With transition-state theory on r2SCAN+rVV10 (no better than guessing on published processes), we obtain for the initial uptake of trimethylaluminium after the inhibitor aniline (100 Pa; a layer with a one-molecule gap in each cell wherever it stays) on bare W(110) versus amorphous SiO2 with 4.1 OH per nm² (precursor at 10 Pa) (remark: this method missed its lab check on sticking probabilities; first steps on ideal surfaces, not a film's selectivity; one patch of a glass that a learned potential made; the slab has a lower form; this approach missed its lab check on selectivity; uptake on W(110) may be too high) a log10 of the uptake rate on W(110) over that on SiO2 (150 °C) of 0.0, a log10 of the uptake rate on W(110) over that on SiO2 (250 °C) of 0.0 and a log10 of the uptake rate on W(110) over that on SiO2 (350 °C) of 0.0.